DFT results

When the band of the rock of CH3 bonded to Si (mixed with the antisymmetric Si-C stretch of CH3 bonded to Si; the 3rd highest in wavenumber of 3 such; 3 modes per cell) at the reacting site after the step Si-H* + SiMe3(NMe2) → Si-SiMe3* + HNMe2 on Si(111) with a full monolayer of H in on-top sites (1.2 nm² supercell) is calculated with rev-vdW-DF2 (remark: not checked against measurements; the product may have lower forms), the integrated IR absorption intensity per cell, polarised along the surface normal is 0.0 km/mol.